Mo(CO)6 adsorbed on Mo(110) precovered with 9.1 O per nm², 1.75 nm² cell by rev-vdW-DF2 => nearest-neighbor distance from adsorbate Mo to surface Mo 2.83 Å, d$_{min}$(C–Mo), adsorbate C to surface Mo 2.18 Å, d$_{min}$(O–Mo), adsorbate O to surface Mo 2.15 Å, maximum Mo-C bond length within the adsorbate 2.13 Å, maximum C-O bond length within the adsorbate 1.34 Å